Computed values

A surface Hf atom (bonded to 5 O, and to O of the adsorbate; 2.4 Å below the adsorbate-free surface's top heavy atom) beside intact adsorbed CF3COOH on OH-terminated amorphous HfO2 (6.7 OH nm⁻²) (at a coverage of 0.84/nm²) was studied in HSE06 ΔSCF on r²SCAN+rVV10 geometries (remark: its lab check passed, but had no case like this; one small patch, and a learned potential made the glass; at best metastable, as a reacted form is lower; a bond of the surface opens; less sure for a transition metal in a compound), where its EB(Hf 4f7/2) − EB(substrate Hf 4f7/2) equals 0.32 eV.